Compound  Symmetry  Case  lab value  Functional  Remark  Theoretical bandgap energy [eV]
calcium squarate (CaC4O4)  I41/amd  -1.6% uniaxial strain parallel to [100]  -  TM  -  4.03
Rh4Sb4SeS3  R3  +3% equibiaxial strain in (0001), other strain components zero  -  SCAN0  -  2.17
C2H3P5O2  P212121  -  -  TASK  -  1.42
SbNS2Cl6  Immm  at 8 gigapascals  -  r²SCAN+D3(BJ)  -  1.26
LaRhNiSnSb  P4/nmm  -  -  HSE06 hybrid DFT  -  0.00
AgGaS2  R-3m  -  AgGaS2 (chalcopyrite, I-42d): band gap 2.55 eV  evGW0@r²SCAN  -  1.89
Ni2S2ClI  Pmm2  -  -  SCAN+rVV10  -  0.00
ZnGaF5  Immm  -  -  r²SCANh  -  5.95
SnHg5Ca5Li  Imm2  -  -  DFT (PBEsol)  -  0.00
Sn5SSe5Te4  P3m1  -  -  HSE06+D3(BJ)  -  0.00
PtHf3S2Se6  P2/m  -1% uniaxial strain parallel to [010]  -  rev-vdW-DF2  doubtful: the gap is so narrow that the bands may be crossed or inverted  0.14
Cu2AgScF8  I-4  -  -  PBE0  -  3.72